Calculated properties

Calculations on RbAuSe in Cmcm with r²SCAN+rVV10 yield an Au-site V$_{zz}$ of -48.7 ×10²¹ V/m² and an asymmetry parameter η of the Au EFG tensor of 0.11.